DFT results

When a Ta_Si center in BaCdSiTe4 in P4/nbm is calculated with the study of a defect in HSE06 (in r2SCAN+rVV10's lattice), the Ta's donor level below the conduction-band bottom, by HSE06 is 0.83 eV and the defect's deepest level by HSE06, from the nearer band edge is 0.83 eV.